Calculated properties

## CaZrTeO6 (P-31c), (0001) surface, ending in half a plane of Ca over 3 O, from the bulk band edges
DFT-r2SCAN results
ionization energy: 6.3 eV

## MgRhF6 (R-3), (0001) surface, ending in half a plane of Mg over 3 F, from the bulk band edges
DFT-r2SCAN results
ionization energy: 8.7 eV

## PbVO₃Cl (Pnma, orthorhombic), (001) surface, terminated by O over PbO₂, from the bulk band edges
DFT-HSE06 results
ionization energy: 8.1 eV

## tetragonal double perovskite Sr₂CdWO₆, (112) surface, terminated by 2 O over O, from the bulk band edges
DFT-r2SCAN results
ionization energy: 6.4 eV

## CuIrSiS₄ (Imma, orthorhombic), (101) surface, terminated by Cu over 3 S, from the bulk band edges
DFT-r2SCAN results
ionization energy: 6.2 eV

## Zn2GeSiN4 (P21), (100) surface, ending in ZnGeN over N, from the bulk band edges
DFT-HSE06 results
ionization energy: 6.8 eV

## 3R-CuAlO₂, (112̄0) surface, terminated by CuAlO₂ over CuAlO₂, from the bulk band edges
DFT-r2SCAN results
ionization energy: 4.7 eV

## KC₆O₃NH₂Cl₂ (P1̄, triclinic), (011̄) surface, terminated by a half layer of Cl over H, from the bulk band edges
DFT-HSE06 results
ionization energy: 5.5 eV

## Zn₂SnGeN₄ (Pmn2₁, orthorhombic), (110) surface, terminated by Sn over N, from the bulk band edges
DFT-HSE06 results
ionization energy: 5.5 eV

## C₉H₄FeN₂O₄ (P2₁/c, monoclinic), (001) surface, terminated by H (out of CH₂) over N (out of CN), C (out of CH), H (out of CH), C (out of CN), N, CH (out of CH₂) and C, from the bulk band edges
r2SCAN+rVV10 results
ionization energy: 4.9 eV

## Sr2InNbO6 (P21/c), (010) surface, ending in O over O, from the bulk band edges
DFT-HSE06 results
ionization energy: 7.7 eV

## C₁₄H₁₆N₂O₈Zn (P1̄, triclinic), (010) surface, terminated by O over 2 H, a half layer of H, O and CH, from the bulk band edges
r2SCAN+rVV10 results
ionization energy: 6.6 eV

## Pb₂CdO₂Cl₂ (C2/m, monoclinic), (203̄) surface, terminated by Cl over Pb, Cd and O, from the bulk band edges
DFT-HSE06 results
ionization energy: 6.6 eV

## SrMnGe (P4/nmm, tetragonal), (001) surface, terminated by Sr over Ge, from the bulk band edges
DFT-HSE06 results
ionization energy: 2.0 eV

## BaZrF₆ (Cmme, orthorhombic), (110) surface, terminated by 2 F over F, from the bulk band edges
DFT-r2SCAN results
ionization energy: 9.1 eV

## RbSc₃F₁₀ (Pmma, orthorhombic), (001) surface, terminated by a half layer of Sc over Rb, from the bulk band edges
DFT-HSE06 results
ionization energy: 10.0 eV

## AgAlO2 (Pna21), (010) surface, ending in O over AgAl, from the bulk band edges
DFT-r2SCAN results
ionization energy: 6.6 eV

## Ni₃GeS₄ (C2, monoclinic), (100) surface, terminated by NiGe over S, from the bulk band edges
DFT-r2SCAN results
ionization energy: 4.6 eV

## ZnBeTe2 (I-42d), (110) surface, ending in Te over ZnBe, from the bulk band edges
r2SCAN+rVV10 results
ionization energy: 5.4 eV

## Cd₂UO₅ (C2/c, monoclinic), (100) surface, terminated by O over Cd, from the bulk band edges
DFT-r2SCAN results
ionization energy: 6.5 eV

## cubic Y₂O₃, (111) surface, terminated by 3 O over 3 O and 3 O, from the bulk band edges
DFT-HSE06 results
ionization energy: 6.9 eV

## ZrNF (P21/c), (100) surface, ending in F over Zr, from the bulk band edges
DFT-r2SCAN results
ionization energy: 5.8 eV

## BaCu₂GeS₄ (P3₁21, trigonal), (101̄0) surface, terminated by a half layer of S over Ge, from the bulk band edges
DFT-HSE06 results
ionization energy: 5.3 eV

## HgGeSe (Pmn2₁, orthorhombic), (010) surface, terminated by Ge over Se, from the bulk band edges
DFT-HSE06 results
ionization energy: 4.9 eV

## β-VO(SO₄) (Pnma, orthorhombic), (101) surface, terminated by O over V, from the bulk band edges
r2SCAN+U results
ionization energy: 7.7 eV

## rutile GeO₂ (P4₂/mnm, tetragonal), (110) surface, terminated by O over Ge₂O₂, from the bulk band edges
DFT-HSE06 results
ionization energy: 9.4 eV

## Ba₃Mn₂IrO₉ (R3̄m, rhombohedral), (101̄4) surface, terminated by a half layer of O over Ba, from the bulk band edges
DFT-HSE06 results
ionization energy: 5.0 eV

## Mg2CdZn2Se5 (Imm2), (010) surface, ending in CdSe over ZnSe, from the bulk band edges
DFT-HSE06 results
ionization energy: 6.3 eV

## CaLaAl₃O₇ (P2₁, monoclinic), (101̄) surface, terminated by O over CaAlO, from the bulk band edges
DFT-HSE06 results
ionization energy: 7.7 eV

## alpha-MnC₂O₄·2H₂O, (100) surface, terminated by H over O, from the bulk band edges
DFT-HSE06 results
ionization energy: 5.8 eV

## C₁₀H₁₄CdN₄O₄ (P1̄, triclinic), (011) surface, terminated by H over H (out of NH₂), C, C (out of CN), C, H, N (out of CN), NH (out of NH₂), H and C, from the bulk band edges
r2SCAN+rVV10 results
ionization energy: 5.4 eV

## La4Al2O9 (P21/c), (011) surface, ending in O over O and 2 Al, from the bulk band edges
DFT-HSE06 results
ionization energy: 6.4 eV